GeSiW (Cm, No. 8); PBEsol; lattice constant a: 8.632 Å; b-axis lattice constant: 3.257 Å; cell length c: 12.64 Å; ρ: 11.13 g/cm³; average nearest-neighbour interatomic distance: 2.620 Å; interaxial angle β in the conventional cell: 107.1 deg